Calculated properties

Crystal & Symmetry & Theory & Calculated Eg in the Hubbard-I limit (zero or 4f-level-limited) [eV] \\
\hline
EuAsO₄ (europium(III) arsenate) & #63 & PBEsol with Hubbard-I f levels & 3.2 \\
Ba2PbCeO6 & I4/m & PBEsol with Hubbard-I f levels & 1.9 \\
EuPO4 & I41/amd & PBEsol with Hubbard-I f levels & 3.4 \\
Yb₂InGe₂ & #127 & PBEsol with Hubbard-I f levels & 0.0 \\
YbNiSn & #62 & PBEsol with Hubbard-I f levels & 0.0 \\
rock-salt thulium mononitride & - & PBEsol with Hubbard-I f levels & 0.0 \\
Sm₃Ir₂Si₂ & #63 & PBEsol with Hubbard-I f levels & 0.0 \\
YbNiAl₂ & #63 & PBEsol with Hubbard-I f levels & 0.0 \\
EuScO3 & R3c & PBEsol with Hubbard-I f levels & 3.2 \\
Ba₂EuSbO₆ & #148 & PBEsol with Hubbard-I f levels & 3.3 \\
YbOCl (ytterbium oxide chloride) & #59 & PBEsol with Hubbard-I f levels & 3.9 \\